Simulation summary

compound  space group  functional  average P-site bond length (2 nearest neighbors) [angstrom]
monoclinic Ca1 P2  P2_1/m  GGA-PBEsol  2.269